| Compound | Space group | Theory | Result |
|---|---|---|---|
| CaAg2Au4Sn | No. 166 | r2SCAN meta-GGA | partial DOS of Ca 3d states at E_F per eV and Ca atom 0.30; partial DOS of Ag 4d states at E_F per eV and Ag atom 0.043; partial DOS of Au 5d states at E_F per eV and Au atom 0.045; partial DOS of Sn 5s states at E_F per eV and Sn atom 0.068; partial DOS of Sn 5p states at E_F per eV and Sn atom 0.27 |
| PdAl4Si | R-3m | r2SCAN meta-GGA | partial DOS of Pd 4d states at E_F per eV and Pd atom 0.080; partial DOS of Al 3p states at E_F per eV and Al atom 0.25; partial DOS of Si 3p states at E_F per eV and Si atom 0.17 |